elementary step Al(CH3)3Cl* + * → Al(CH3)2Cl* + CH3* on Rh(100) | r²SCAN+rVV10//rev-vdW-DF2 (remark: this method puts whole depositions too far uphill) | ΔE_rxn (species adsorbed separately) -1.68 eV